* RhGa in contact with F-terminated diamond (111): r²SCAN interface energy -4.29 J/m²
* V5Si3 in contact with Si (110): r²SCAN interface energy 1.62 J/m²
* NbB2 in contact with O-terminated diamond (110): r²SCAN interface energy -1.59 J/m²
* NbPt2 on AlGaN2(000-1): r²SCAN interface energy 2.13 J/m²
* NbS on SiGe(110): r²SCAN interface energy 0.68 J/m²
* Ag3Sb in contact with GaN (000-1): r²SCAN interface energy 1.45 J/m²
* Cd on CdS(10-10): r²SCAN interface energy 0.46 J/m²
* HfPd3 in contact with AlN (000-1): r²SCAN interface energy 2.17 J/m²
* Sb in contact with In2AsP (110): r²SCAN interface energy 0.56 J/m²
* VAu2 in contact with AlGaAs2 (110): r²SCAN interface energy 0.86 J/m²
* HfSi in contact with Si (110), with P segregated at the interface: r²SCAN interface energy 1.26 J/m²
* MgIr2 in contact with GaSb (001): r²SCAN interface energy 0.52 J/m²